Computed values

We ran r2SCAN+rVV10 on substitutional Fe on the Pt site in freestanding 1T-PtSe2 monolayer (remark: a lower bound, as the guest's own compounds aren't counted; not checked against measurements) and found that its formation energy when neutral (Pt-rich, with Fe from bcc Fe) is 0.79 eV and its formation energy when neutral (Se-rich, with Fe from bcc Fe) is -0.27 eV. When the reaction O-H* + MgCp2 → O-Mg(C5H5)* + CpH (first ligand exchange) on hydroxylated β-Ga2O3(010) with a terminal-OH coverage of 5.8 per nm² and a bridging-OH coverage of 5.8 per nm² (lateral cell area of 1.37 nm²) is calculated with transition-state theory on HSE06-D3(BJ)//r2SCAN+rVV10 (remark: r2SCAN+rVV10 missed its lab check on barriers; a higher saddle may lie on the way; the products lie above the transition state), the log10 of the rate constant of crossing the barrier in s⁻¹ (from the adsorbed state, 100 °C) is 9.5, the log10 of the rate constant of crossing the barrier in s⁻¹ (from the adsorbed state, 200 °C) is 10.2, the log10 of the rate constant of crossing the barrier in s⁻¹ (from the adsorbed state, 300 °C) is 10.6 and the log10 of the rate constant of crossing the barrier in s⁻¹ (from the adsorbed state, 400 °C) is 10.9. We ran optB88-vdW//r2SCAN+rVV10 on the reaction O-H* + Ru(tmm)(CO)3 → O-Ru(CO)3(tmm·H)* (Ru(tmm)(CO)3 = tricarbonyl(trimethylenemethane)ruthenium) at a full inhibitor layer of acetylacetone (enol) (bound by Hacac + OH* → C5H7O2* + H2O; 2.8 per nm²) on (0001) surface of wurtzite CoO bearing 5.7 bridging OH groups per square nanometre, representing cobalt native oxide (slab cell with a surface area of 1.40 nm²) (remark: not checked against measurements; from a constrained structure, not a true saddle; other bonds change too; this method nearly closes the oxide's gap) and found that its transition-state energy (relative to the separated reactants) is 1.83 eV, its activation barrier (from the adsorbed state) is 2.58 eV and its shift of the transition-state energy by the inhibitor (inhibited less uninhibited surface, each at its best site) is 1.66 eV. When a free pair of neutral zinc and tungsten atoms (lowest state identified, atoms colliding head-on, vs. initial relative kinetic energy) is calculated with scalar-relativistic MP2 (remark: not checked against measurements; lacks spin-orbit coupling, which matters here; less sure, as one determinant describes the pair poorly), the distance of closest approach (at 10 eV) is 1.646 Å. When the Al vacancy on Al/Nb-terminated D022 Al3Nb(112) (ideal cut) is calculated with RPBE + transition-state theory with r2SCAN vibrations (remark: the same calculation in r2SCAN missed its lab check on pure metals' adatoms; its lowest form is Nb vacancy plus Nb on Al's site), the log10 of the defect's own diffusion coefficient in cm²/s at 300 °C (across [11-1]) is -12.5, the log10 of the surface mass-transport diffusivity δD in cm³/s at 100 °C (across [11-1], stoichiometric crystal) is -43.6, the log10 of the surface mass-transport diffusivity δD in cm³/s at 300 °C (across [11-1], stoichiometric crystal) is -31.5 and the log10 of the surface mass-transport diffusivity δD in cm³/s at 400 °C (across [11-1], stoichiometric crystal) is -28.1. When a C atom (in C6H10; bonded to 2 C, and to Si of the surface; one of 2 alike) of reacted 3-hexyne (inserted into a surface Si-Si bond) on 2×1-reconstructed Si(100) slab with both atoms of every dimer singly H-terminated (θ = 0.85 nm⁻²) is calculated with r2SCAN ΔSCF on r2SCAN+rVV10 geometries (remark: other products may be lower), the core-level C 1s binding energy (from the vacuum level of the adsorbate-free surface, calibrated to one measured line) is 288.43 eV. When Ca on Al's site in α-Al2O3 [R-3c] (net spin 2 μB at charge +1 and 1 μB at charge 0) is calculated with hybrid DFT (HSE06), the mass-weighted displacement ΔQ between the charge states (+1/0) is 1.63 amu^½ Å and the largest displacement of an atom between the charge states (+1/0) is 0.16 Å. We ran HSE06+rVV10 on r2SCAN+rVV10 geometries on single Ga atom on freestanding graphene with a V3 defect (remark: the same calculation in r2SCAN+rVV10 missed its lab check) and found that its binding energy (at its deepest site, against the free atom, positive if bound) is 5.39 eV and its energy relative to an adatom on the pristine sheet (at its deepest site) is -4.39 eV. We ran TASK on B2 AlIr [Pm-3m, cubic] (remark: not checked against measurements) and found that its ballistic conductance per area (across the (001) plane) is 0.320 ×10¹⁵ S/m², its ballistic conductance per area (across the (110) plane) is 0.307 ×10¹⁵ S/m², its ballistic conductance per area (across the (111) plane) is 0.308 ×10¹⁵ S/m² and its ballistic conductance per area (mean over all planes) is 0.310 ×10¹⁵ S/m². We ran PBE0-D3(BJ)/SMD//B3LYP-D4 on the reaction H2O2 + [In(OH)3(NH2)]⁻ → NH3 + [In(OH)3(OOH)]⁻ in aqueous solution (undissociated solutes at 1 mol L⁻¹ in pure water, no explicit solvent molecules) (remark: checked against only a few measurements) and found that its Gibbs energy of reaction at 25 °C is -42.3 kJ/mol. When substitutional Cu on the Mo site at the (112)[1-10] symmetric tilt grain boundary of C11b MoSi2 (solute coverage 4.89 atoms/nm²) is calculated with DFT (r2SCAN), the shortest Cu-Si distance is 2.40 Å, the shortest Cu-Mo distance is 2.98 Å, the Bader charge of the Cu solute is -0.13 e and the expansion normal to the boundary, relative to the clean one is 0.01 Å. When the F-vacancy pair (F_O–V_Si) in disilicon dinitride oxide [Cmc21, orthorhombic] (charge -1, spin 1, about C1 symmetry, nucleus: O with 2 Si at 1.62 to 1.63 Å, 5.27 Å from the atom with the most spin) is calculated with r2SCAN on HSE06 geometries (remark: in a test radical the isotropic part was over 25% off the all-electron value), the isotropic ¹⁷O hyperfine coupling a is -1.92 MHz and the axial ¹⁷O hyperfine coupling b (A∥ = a + 2b) is -1.24 MHz. We ran DFT (r2SCAN) on a free-standing 0.67 nm thick (110) film of Rh [Fm-3m] (5 atomic layers, with 9.8 H atoms/nm² adsorbed in an ordered layer on the top face, 300 K, current along [001]) (remark: not checked against measurements; magnetic here, unlike the bulk, perhaps spuriously; functionals differ widely on its moments) and found that its ballistic conductance per width (Fermi level shifted by -0.2 eV) is 9.23 G₀/nm, its ballistic conductance per width (Fermi level shifted by -0.1 eV) is 9.84 G₀/nm, its ballistic conductance per width (Fermi level shifted by +0.1 eV) is 9.49 G₀/nm and its ballistic conductance per width (Fermi level shifted by +0.2 eV) is 9.89 G₀/nm. When the reaction Al (second layer) + Si (top layer) → Al (top layer) + Si (second layer) (direct exchange between the top two layers; the two bonded atoms swap places directly, with no adatom or vacancy to help) on clean strained Si(001)-(2×1), ε∥ = −3.0% (lateral cell area of 2.22 nm²) is calculated with transition-state theory on r2SCAN+rVV10 (remark: not checked against measurements; its electronic state is in doubt; the reference surface relaxed to a lower form), the log10 of the rate constant of crossing the barrier in s⁻¹ (400 °C) is 5.2, the log10 of the rate constant of crossing the barrier in s⁻¹ (600 °C) is 7.1, the log10 of the rate constant of crossing the barrier in s⁻¹ (800 °C) is 8.3 and the log10 of the rate constant of crossing the barrier in s⁻¹ (1000 °C) is 9.2. We ran r2SCAN+rVV10 on a C atom (in C4H10Al; bonded to 3 H and C; one of 2 alike) of the adsorbed product of the step N-H* + AlEt3 → N-AlEt2* + C2H6 on AlN (10-10) face with all top aluminum sites singly occupied by NH2 and all top nitrogen sites singly occupied by hydrogen (θ = 1.08 nm⁻²) (remark: the product may have lower forms) and found that its bond length C-H is 1.09 Å, its bond length C-C is 1.54 Å and its height above the adsorbate-free surface's top heavy atom is 2.6 Å. When the 180° domain boundary on (11-20) in wurtzite LiI (IDB with armchair geometry) is calculated with r2SCAN+rVV10 (remark: this method missed its lab check), the expansion across the wall is 7 pm. We ran PBE0-D3(BJ)/SMD//B3LYP-D4 on the aqueous cleavage of the Si-Si bond of Si(AsH2)(SiH3)(OH)-SiH3 (a cluster model of silicon with arsenic) by HF2⁻ (microsolvated by 3 extra waters, 1 mol/L etchant, associative route) (remark: this method missed its lab check; in ωB97M-V/SMD it lies below a neighboring minimum, so is no barrier from that side) and found that its Gibbs energy of the third transition state relative to the separated reactants (3 H transfers, 25 °C) is 59.8 kJ/mol. We ran ωB97M-V/SMD//B3LYP-D4 with no outer waters on aqueous [Al(H3SiO4)2(H2O)4]⁺ (octahedral, singlet, ligand bound by 2 O, protonated at O ×6; ligand, in any protonation state: silicate) and found that its intrinsic atomic orbital charge on Al is 1.47 e, its mean intrinsic atomic orbital charge per H3SiO4 ligand is -0.56 e, its mean intrinsic atomic orbital charge per water ligand is 0.16 e and its intrinsic atomic orbital charge on the most positive H is 0.442 e. When off-center N on Si's site in TiSi2 [Fddd] (with a the shortest axis and c the longest) is calculated with DFT (r2SCAN), the relaxation volume (192-site supercell) is 2.3 Å³, the distance from the defect atom to the nearest Si atom is 1.79 Å, the displacement of the N defect atom from the center of its site is 1.20 Å and the Bader charge of the N defect atom is -1.81 e. We ran r2SCAN+rVV10 on an isolated slab with 6 metal-atom layers built from bulk ferroelectric Pca21 HfO2 in the (001) orientation (polar axis [001], 1 HF added to each side of the 26 Å² surface cell, positive and negative refer to the as-cut polarization) (remark: not checked against measurements; the film left that phase as it relaxed, and what it became depends on the search) and found that its mean bond length in cation layer 1 (counted from the polarization's positive face) is 2.084 Å, its mean bond length in cation layer 2 (counted from the polarization's positive face) is 2.127 Å, its mean bond length in cation layer 3 (counted from the polarization's positive face) is 2.124 Å, its mean bond length in cation layer 4 (counted from the polarization's positive face) is 2.123 Å, its mean bond length in cation layer 5 (counted from the polarization's positive face) is 2.124 Å and its mean bond length in cation layer 6 (counted from the polarization's positive face) is 2.086 Å. When an In atom (bonded to 5 O at 2.03 to 2.32 Å) in a-In–Ga–Zn–O with cation ratio In:Ga:Zn = 3:1:2 (defect-free quenched configuration #6) is calculated with HSE06 on r2SCAN geometries (remark: such values missed their lab check, which had only other elements; a learned potential made the glass), the quadrupole coupling C_Q of ¹¹⁵In is -122 MHz. We ran rev-vdW-DF2//r2SCAN+rVV10 on the reaction Zr* + 4 F* + 3 Al(CH3)3(g) → Zr vacancy + ZrF(CH3)3(g) + 3 AlF(CH3)2(g) at a top Zr atom (originally bonded to 6 F) on (100) face of β-ZrF4 (A = 1.54 nm² per surface cell) (remark: r2SCAN+rVV10 missed its lab check on which materials etch) and found that its overall reaction energy per atom removed is 3.55 eV. We ran ωB97M-V//ωB97X-D3(BJ) on the gas-phase dissociative ionization e⁻ + ScHEt2 → ScEt2 + H⁺ + 2 e⁻ (remark: not checked against measurements) and found that its thermochemical threshold energy at 0 K is 16.74 eV. We ran optB88-vdW//rev-vdW-DF2 on Ta(CH3NCH2)(N(CH3)2)4 adsorbed on Si-terminated TaSi2(10-12) (remark: the same calculation in rev-vdW-DF2 missed its lab check) and found that its formation energy (against Ta(s), CH4(g), NH3(g) and H2(g)) is 6.87 eV. We ran rev-vdW-DF2 on an ordered monolayer of the phosphonic acid C4H11O3P (R-PO(OH)2 → RPO3* + H2, R = butyl) on bare Cu(111) surface (coverage 5.21 molecules nm⁻², 2 per surface cell) (remark: this kind of calculation missed its lab check; such tilts were far too large; includes a rearrangement of the surface; without spin, though the layer may be magnetic) and found that its mean tilt of the tails from the surface normal is 23.5 degrees. We ran PBE0-D3(BJ) on gaseous AlEtCl2 and found that its Al-C distance (centre to ligand) is 1.938 Å, its Al-Cl distance (centre to ligand) is 2.092 Å, its intrinsic atomic orbital charge on the central Al is 1.06 e and its Bader charge on the central Al is 2.33 e. We ran RPBE + Boltzmann transport on hafnium lead carbide MAX phase (remark: the same calculation in r2SCAN missed its lab check) and found that its phonon-limited resistivity at 295 K (along a) is 12.6 μΩ cm, its phonon-limited resistivity at 295 K (along c) is 59.6 μΩ cm and its phonon-limited resistivity at 295 K (averaged over directions) is 17.1 μΩ cm. We ran DFT (r2SCAN) on an O atom (bonded to 3 In; to 3 In and 1 Ga without the defect; 2.51 Å from the defect) at an O vacancy holding two H (charge 0; as two H on metals; the missing O was bonded to 4 In; nearest metals In at 2.1 Å, In at 2.2 Å, In at 2.6 Å, In at 2.6 Å and In at 3.5 Å) in amorphous In-Ga-O with In:Ga = 2:1 (remark: not checked against measurements; a learned potential made the glass; with the core hole its sign may differ) and found that its initial-state O 1s binding-energy shift (relative to its element's mean in the defect-free film) is 0.17 eV and its initial-state O 1s binding-energy shift (relative to the same atom without the defect) is 0.36 eV. We ran ωB97M-V//PBE0-D3(BJ) on the gas-phase reaction Al(NMe2)2(OH) → Al(NMe2)2 + OH (remark: not checked against measurements) and found that its bond dissociation enthalpy at 298 K is 548.4 kJ/mol, its Gibbs energy of reaction at 298 K and 1 bar is 503 kJ/mol, its Gibbs energy of reaction at 500 K and 1 bar is 473 kJ/mol and its Gibbs energy of reaction at 700 K and 1 bar is 442 kJ/mol. We ran ωB97M-V//ωB97X-D3(BJ) on the gas-phase dissociative electron attachment e⁻ + SnH2(tBu) → SnH(tBu)⁻ + H (remark: not checked against measurements) and found that its thermochemical threshold energy at 0 K is 0.98 eV. When the reaction O-H* + SiMe3(NMe2) → O-SiMe3* + HNMe2 (SiMe3(NMe2) = (dimethylamino)trimethylsilane) on OH-passivated 4H-SiC(0001) (one Si–OH bond per topmost Si) (slab cell with a surface area of 0.98 nm²) is calculated with HSE06-D3(BJ)//r2SCAN+rVV10 (remark: r2SCAN+rVV10 missed its lab check on barriers; a higher saddle may lie on the way; on the hexagonally stacked one of this polytype's two terraces), the activation barrier (from the adsorbed state) is 1.64 eV and the transition-state energy (relative to the separated reactants) is 1.01 eV. We ran r2SCAN+rVV10 on rev-vdW-DF2 geometries on an ordered monolayer of the phosphonic acid C18H39O3P (R-PO(OH)2 → RPO3* + H2, R = octadecyl) on pristine (100) face of TiN (coverage 4.48 molecules nm⁻², 2 per surface cell) (remark: not checked against measurements; includes a rearrangement of the surface) and found that its reaction energy per molecule (from the uncoated surface and the gas, negative if favourable) is -4.39 eV.